crystal & symmetry & system & functional & remark & zero phonon line (hole capture at charge 0) [eV] & relaxation energy (hole capture at charge 0) [eV] & mean phonon energy (hole capture at charge 0) [meV] & lower bound on the Huang Rhys factor (hole capture at charge 0) & classical barrier to nonradiative capture (hole capture at charge 0) [eV] & emission width at 300 K (hole capture at charge 0) [eV] \\
\hline
ZrO2 & P42/nmc & Nb on Zr's site & r²SCAN with HSE06 band edges & this method missed its lab check on levels & 4.24 & 0.96 & 70 & 13.8 & 2.80 & 0.65 \\